Calculated properties

Crystal	Symmetry	Case	Functional	Calculated bandgap [eV]
monoclinic BaBi$_2$O$_4$	C2/m	pressure: 3 GPa	HSE06+D3(BJ)	3.49
orthorhombic zinc orthostannate	Cmmm	-	HSE06 hybrid DFT	2.52
WMoSi2	Imm2	-	HISS	0.00
tetragonal SrYPb$_4$	I-4m2	-	HISS	0.00
Ti3WNi2	P4/mmm	-	WC	0.00
orthorhombic Ca$_2$PdPtGa$_4$Sn$_2$	Amm2	-	HSE06 hybrid DFT	0.00
RhZn	Pm-3m	on the lattice of RhAl	HSE06 hybrid DFT	0.00
cubic IrPt$_7$	Fm-3m	-	HSE03	0.00
Na2Pd3	C2/m	-	HISS	0.00
tetragonal Fe$_4$Al$_3$	I4/mmm	-	PBEsol+DMFT	0.00
tetragonal La$_4$AuGa	P4/mmm	-	SG4	0.00
monoclinic BaZrAsPO$_8$	Cm	biaxially strained by -2.4% in the (001) plane, cell otherwise fixed	HSE06 hybrid DFT	6.03